DFT results

W on the Ru site at the coincidence interface between RuAl(110) and Si-terminated 3C-SiC(111), substitutional at the Ru site under greatest compression, 1.64 nm² per solute, 13:20 supercell matching, rotation 16.1°, in-plane strain in SiC of 0.8% and -1.3% by r2SCAN (remark: not checked against measurements; an idealized interface, with no sites tried inside the SiC; the host has moments that may be an artifact) -> E_seg vs. substitutional solute in bulk RuAl (E_seg < 0: segregation favored) 0.30 eV
Si–Si oxidation by HO₂⁻(aq) in silicon modeled as the Si(SiH₃)F₂-SiH₃ cluster, multistep oxidation, 1 extra explicit water, 1 M etchant by ωB97M-V/SMD//B3LYP-D4 (remark: this method missed its lab check; with so few waters the barrier may be far off) -> gas-phase electronic energy component of the Gibbs free energy of activation at 25 °C 9.5 kJ/mol, continuum solvation term of the activation Gibbs energy ΔG‡ at 25 °C 19.8 kJ/mol, zero-point component ΔE_ZPE of the Gibbs activation energy at 25 °C -3.7 kJ/mol, thermal correction to ΔH‡ at 25 °C (ZPE not included) -1.6 kJ/mol, contribution of the entropy of activation to ΔG‡ at 25 °C (−TΔS‡) 3.4 kJ/mol
reconstructed a-SiO₂ surface with F, one impact of a neutral 50 eV Ar atom, incident along the normal, aimed at a point 0.1 Å from the middle of the widest gap between the top atoms, trajectory axis 1.84 Å from F sitting 0.5 Å below the top and 1.56 Å from O sitting 1.2 Å below the top, slab temperature 0 K, depth below the host's uppermost atom (above it counts as negative) by r2SCAN molecular dynamics (remark: the total energy wasn't well conserved; one trajectory, not a mean; a learned potential made the glass) -> kinetic energy of the projectile at t = 539.3 fs 0.08 eV
NiSi (Pnma), Pt-H pair (Pt on Ni's site and interstitial H), MnP type structure, 96-site supercell, 3.38 Å apart, sharing 1 host neighbour, H beside 3 Ni and 2 Si by PBEsol on rescaled r2SCAN geometries (remark: not checked against measurements) -> binding energy of the complex (positive if association is favoured) 0.019 eV